First-principles data

With transition-state theory on HSE06-D3(BJ)//r2SCAN+rVV10 (no better than guessing on published processes), we obtain for the initial uptake of HfI4 with no inhibitor on amorphous WO3 with 4.1 OH per nm² (a model of tungsten's native oxide) versus amorphous SiO2 with 4.1 OH per nm² (precursor at 10 Pa) (remark: r2SCAN+rVV10 missed its lab check on sticking probabilities; first steps on ideal surfaces, not a film's selectivity; one patch of a glass that a learned potential made; the reference surface relaxed to a lower form; the slab has a lower form; this approach missed its lab check on selectivity) a decades of uptake selectivity, oxidised W over SiO2, at 150 °C of 0.0, a decades of uptake selectivity, oxidised W over SiO2, at 250 °C of 0.0 and a decades of uptake selectivity, oxidised W over SiO2, at 350 °C of 0.0.